Computed values

Calculations on the (110) surface of TaNi2Al3 in P4/mmm (6.1 Å film) with HSE06 yield an E_vac − E_F of 4.6 eV.
Calculations on a sheet of W2Se3Te with HSE03 yield a calculated widest band gap in the vicinity of the Fermi level of 0.248 eV and a calculated E_LUMO − E_HOMO of 0.248 eV.
With GW (G0W0 from r²SCAN), we obtain for an O_S center (site 1 of 2) in MgCu2SiS3Se in Cm (1 in 15) a calculated widest band gap in the vicinity of the Fermi level of 2.291 eV and a calculated E_LUMO − E_HOMO of 2.291 eV.
With PBEsol, we obtain for a (110) film of Pd2InAl (about 9 Å thick, with Zn for the outermost Al) an E_vac − E_F of 4.7 eV.
With PBEsol+DMFT, we obtain for the manganese hexafluorotitanate (001) surface in Fm-3m (11.9 Å film) a maximum long-time d-shell magnetic moment in the paramagnetic phase of 4.909 μ_B and a largest instantaneous d-shell magnetic moment of 4.918 μ_B.
Calculations on MgGaAlO4 in C2/m with HSE06 yield a calculated widest band gap in the vicinity of the Fermi level of 5.642 eV and a calculated E_LUMO − E_HOMO of 5.642 eV.
Calculations on a Ni_i^× center in Ni2Cu4Al9 in P-3m1 (45-atom cell, from the pure elements) with MS2 (remark: doubtful: it includes the strain energy of another functional's geometry) yield a formation energy E_f of -1.1 eV.
With LDA, we obtain for NbW2S5Te in Cm a DOS within ~0.2 eV of E_F of 0.364 states/eV per atom.
Calculations on a neutral Al vacancy in TaCu2Al in P4/mmm (32-atom cell) with HSE06 yield a DOS within ~0.4 eV of E_F of 0.425 states/eV per atom.
With PBEsol, we obtain for a Br_S center (site 1 of 2) in a sheet of ZrTiSnS6 (1 in 24) an E_vac − E_F of 5.7 eV.
Calculations on an As_Zn center in orthorhombic copper zinc silicon selenide (1 in 4) with PBEsol yield a total spin moment m_s of the cell of 1 μ_B and a maximum local spin moment of 0.314 μ_B.
Calculations on a Nb_i^× center in NbWIrO9 in P3 (36-atom cell) with r2SCAN yield a maximum atomic displacement in the host lattice of 0.740 Å.
With PBEsol, we obtain for SrAgZnSi2 in I-4m2 a V/N of 19 A^3/atom.
With HSE06, we obtain for the TiZnGa (11-20) surface in P-6m2 (16.7 Å film) a calculated electronic band gap of 0.0 eV.
Calculations on a P_N center (site 3 of 6) in Nb6WCN6 in Cm (1 in 12) with PBEsol yield a DOS within ~0.4 eV of E_F of 0.168 states/eV per atom.
Calculations on the (11-20) surface of Cu3Al in P3m1 (6.6 Å film) with HISS yield a DOS within ~0.2 eV of E_F of 0.166 states/eV per atom.